## P63/mmc InSe(0001) on F-43m BeTe(111)B
r2SCAN+rVV10 results
W_sep: 0.432 J/m^2
closest atomic contact across the interface: 2.26 Å
interfacial dipole: -1.02 eV

## film of AlInAs₂(100) [P-4m2] [zincblende (110)] on AlInP₂(100) [P-4m2] [zincblende (110)]
r2SCAN+rVV10 results
W_sep: 2.08 J/m^2
closest atomic contact across the interface: 2.37 Å
interfacial dipole: -0.0475 eV

## film of ZrTe₂(0001) [P-3m1] on NbPd₃(101) [I4/mmm]
r2SCAN+rVV10 results
W_sep: 1.97 J/m^2
closest atomic contact across the interface: 2.67 Å
contact potential difference Φ(ZrTe₂) − Φ(NbPd₃): 1.41 eV

## P42/mnm MnO2(110) on P63/mmc MoS2(0001)
r2SCAN+rVV10 results
W_sep: 0.446 J/m^2
closest atomic contact across the interface: 2.96 Å
interfacial dipole: 1.68 eV